Simulation summary

| Formula | Case | Functional | Remark | Barrier to migrate 10 Å from its lowest site [eV] |
|---|---|---|---|---|
| one Rb interstitial in FSG (SiOF) with 7% F | charge +1, mean over cells | r²SCAN+rVV10 on r²SCAN geometries | not checked against measurements; the glass is a bond-switching model | 1.23 |